DFT results

According to r2SCAN, MgCd3Cu6Si2 (P3m1) has a Mg₂Cu₃Si–Cd₂Cu₃Si mixing energy (P63/mmc endmembers as reference) of -5.822 meV per atom.